## CsFeS2 in Immm
HSE06 results
high-frequency dielectric constant: 4.43
refraction index: 2.10
optical anisotropy Δn: 0.497
sub-bandgap reflectance: 0.127
αel: 14.4 Å³ per formula unit

## Sr3AlO4F in I4/mcm, #140
r²SCAN results
RMS displacement per Cartesian direction of Sr atoms at 0 K: 4.1 pm
RMS displacement per Cartesian direction of Sr atoms at 300 K: 8.5 pm